DFT results

Crystal & Case & Method & Remark & Rising-edge energy at 0.25 Mb in the O K-edge absorption spectrum [eV] & Normalized first moment of the O K-edge XAS spectrum over 528–548 eV [eV] & O K-edge XAS peak position (1st of 3 peaks) [eV] & E_peak (O K-edge XAS, 2nd of 3 peaks) [eV] & hν at O K-edge XAS peak 3 of 3 [eV] \\
\hline
amorphous Ga-Zn oxide (Ga:Zn = 2:1) & O atom (neighbours Ga at 1.85 Å (which has 4 O), Ga at 1.94 Å (5 O), Ga at 1.99 Å (4 O), Ga at 2.25 Å (5 O)), defect-free, quenched sample 4, 1 eV broadening, energy scale calibrated to ZnO's measured peak & LAK with a full core hole on r2SCAN geometries & such values missed their lab check; a learned potential made the glass & 532.99 & 539.02 & 534.8 & 538.0 & 539.7 \\